1. polar orthorhombic HfO₂ (space group Pca2_1) with 12.5% of the cations replaced by Y and 6.25% of the anions replaced by F, no applied stress, one quasirandom Hf₂₈Y₄O₆₀F₄ supercell, lowest-energy route found for polarity inversion of 32 f.u., path unconstrained: r2SCAN+rVV10 volume per cation site (at the transition state) 33.78 Å³, calculated band gap (at the transition state) 4.86 eV
2. polar orthorhombic (Pca21) ZrO2 with Y on 3.12% of the cation sites and Nb on 3.12% of the cation sites, stress-free, one quasi-random Zr30YNbO64 cell, uniform polarization reversal with the polar and spacer layers swapping roles: r2SCAN+rVV10 (remark: the band's highest image may be no saddle; another path to the same state is lower) volume per cation site (at the transition state) 36.91 Å³, calculated band gap (at the transition state) 4.11 eV
3. Hf₀.₅Zr₀.₅O₂ (polar orthorhombic Pca2₁) doped with Ba on 3.12% of the cation sublattice and charge-balanced by vacancies on 1.56% of O sites, (111) film, -1% epitaxial strain, one Zr₁₆Hf₁₅BaO₆₃ SQS supercell: r2SCAN+rVV10 volume per cation site 33.40 Å³, mean polar displacement of the anions from their fluorite sites 0.298 Å, mean in-plane stress (positive if tensile) -4.1 GPa
4. vacancy-compensated La-doped HfO₂ (monoclinic, P21/c) with 6.25% La on cation sites and 1.56% vacancies on O sites, +2% biaxial strain relative to the polar phase's (111) plane, lowest-energy orientation for this phase, one Hf₃₀La₂O₆₃ SQS cell: r2SCAN+rVV10 volume per cation site 33.82 Å³, mean in-plane stress (positive if tensile) -2.0 GPa
5. (Mg, Ti) co-doped layered hexagonal Al₀.₆₇Sc₀.₃₃N with 2.08% Mg and 2.08% Ti on the cation sites, layers held flat, zero external stress, random alloy modelled by one Al₃₀Sc₁₆TiMgN₄₈ SQS: r2SCAN+rVV10 volume per cation site 21.94 Å³, c/a ratio 1.246
6. polar orthorhombic (Pca21) Hf0.5Zr0.5O2 with Al on 6.25% of the cation sites, compensating vacancies on 1.56% of the O sites and uncompensated vacancies on 1.56% of the O sites, stress-free, one quasi-random Hf15Zr15Al2O62 cell, uniform polarization reversal with the polar and spacer layers swapping roles: r2SCAN+rVV10 volume per cation site (at the transition state) 33.10 Å³, calculated band gap (at the transition state) 1.67 eV
7. Hf₀.₅Zr₀.₅O₂ (polar orthorhombic, Pca2_1) co-doped with Al on 6.25% and Ge on 3.12% of cation sites, with charge-compensating vacancies on 1.56% of the O sublattice, zero external stress, random alloy modelled by one Zr₁₅Hf₁₄Al₂GeO₆₃ SQS: r2SCAN+rVV10 volume per cation site 33.13 Å³, mean polar displacement of the anions from their fluorite sites 0.212 Å
8. layered hexagonal (held flat) GaN with Mg on 4.17% of the cation sites and O on 4.17% of the anion sites, stress-free, one quasi-random Ga46Mg2N46O2 cell: r2SCAN+rVV10 volume per cation site 22.21 Å³, c/a ratio 1.414